DFT results

Compound, Symmetry, Case, Functional, Calculated smallest direct gap [eV], expt.
cubic diamond (C), -, -, r²SCAN, 5.843, "smallest direct gap 7.3 eV (diamond, Γ25'v to Γ15c)"
NaBeP (101), P4/nmm, 13.0 Å thick film, r²SCAN, 1.004, -